r²SCAN run on Al2PAs (P3m1) finished: atomic volume = 21.6 Å³/atom